First-principles data

Mo3Ag2 (C2/m), (100) surface, film thickness 6.8 Å by DFT (PBEsol) -> electron work function 4.43 eV
Sc5InN6 (C2/m) by DFT (PBEsol) -> volume per atom 11.4 Å3/atom
GeSiO4 (I41md), (110) surface, film thickness 6.5 Å by PBEsol+D3(BJ) -> ionization energy 8.37 eV
WC-type NbN, +0.75% biaxial strain in the (0001) plane by DFT (PBE) -> mean density of states in a window of roughly ±0.4 eV centred on EF 0.142 states/eV per atom
PdAu, (11-20) slab, slab thickness ca. 7 Å, Miller indices {110} in the underlying cubic lattice, Ni substitution at the outermost Pd positions by DFT (PBE) -> average nearest-neighbor distance 2.657 Å, thickness d from the bottommost to the topmost atom 5.755 Å, minimum distance d_min from a substitution site to any atom in the rest of the slab 2.502 Å
antifluorite Li2Se, I incorporated on the Se sublattice (I_Se), 1 out of 16 by SevenNet-l3i5 (machine-learned potential) -> substitution energy E_sub 0.69 eV
AuCuSn8 (C222), Sb incorporated on the Sn sublattice (Sb_Sn) (site 2 of 2), x_Sb = 4.17% by DFT (PBEsol) -> mean density of states in a window of roughly ±0.4 eV centred on EF 0.405 states/eV per atom
Fe2Co4Ni, (100) slab, around 10 Å in thickness, indices relative to the ordered structure's axes, outermost Co exchanged for Pt by r2SCAN meta-GGA -> computed E_gap 0.00 eV
SnSi2 (P3m1), (11-20) surface, H-terminated 4.1 Å slab by PET-OMat-S (machine-learned potential) -> surface energy γ relative to the bulk crystal and gas-phase H2 0.102 J m⁻²
In4AlGaAs3Sb3 (Cm) by DFT (PBE) -> density ρ 5.176 g/cm³, average nearest-neighbor distance 2.645 Å, lattice parameter along the a axis 22.98 Å, length of lattice vector b 4.428 Å, c lattice constant 7.656 Å, lattice angle β of the conventional cell 109.2 °
Ga4AlP2As3 (R3m), (11-20) surface, film thickness 5.9 Å by PET-OMat-S+D3(BJ) (machine-learned potential) -> specific surface energy 0.93 J m⁻²
La2Ni4Zn3Ge3 (P6/mmm) by DFT (PBE) -> mean density of states in a window of roughly ±0.4 eV centred on EF 0.541 states/eV per atom
SnSi5C2 (P-42m) by r2SCAN meta-GGA (remark: doubtful: the cell and its end members may not have kept one structure) -> ΔH_mix relative to Sn3Si5 (P-43m) and Si5C3 (P-43m) 301.3 meV atom⁻¹
Cd5ZnSe3Te3 (Cm), neutral Se-on-Te antisite (next to 3 Cd and 1 Zn), 36-atom cell by r2SCAN meta-GGA -> computed largest gap near EF 0.868 eV, computed occupied-unoccupied gap 0.868 eV
Sc2InN3 (P-3m1), neutral vacant In site (Va_In), 48-atom supercell, elemental reference states by PET-OMat-S (machine-learned potential) -> defect formation enthalpy ΔHf 4.17 eV
NbW3Se7S (Pm) by rev-vdW-DF2 -> enthalpy of formation -0.57 eV/atom
YCu (Pm-3m), (110) surface, film thickness 7.3 Å by DFT-LDA (remark: doubtful: it includes the strain energy of another functional's geometry) -> specific surface energy 1.31 J m⁻²
wurtzite SiC, (10-10) surface, H-terminated 13.4 Å slab by PBEsol+D3(BJ) -> computed E_gap 2.48 eV [measured: bulk SiC (2H, P63mc): band gap 3.3 eV]
Mg4In8Sb3As (Cm) by DFT (PBEsol) -> volume per atom 25.0 Å3/atom
SnSi2Ge3 (I-4m2), (100) surface, H-terminated 4.0 Å slab by DFT (PBEsol) -> distance between the slab's top and bottom atomic planes, not counting H 2.135 Å, smallest separation between two non-hydrogen atoms 2.376 Å
Y2ScAlN4 (R3m) by DFT (PBEsol) -> volume per atom 12.0 Å3/atom
Sc4InN5 (C2/m), (100) surface, 4.6 Å film by MACE-MPA-0+D3(BJ) (machine-learned potential) -> specific surface energy 3.30 J m⁻²
Cs6O2ICl (P-6m2), (11-20) surface, film thickness 8.1 Å by HSE06@PBE -> EA 1.01 eV
Sn2S2SeTe (P3m1), Bi incorporated on the Te sublattice (Bi_Te), biaxially strained by -0.75% in the ordered crystal's own (0001) plane, 1 out of 4 by PBE+D3(BJ) -> substitution energy E_sub -0.07 eV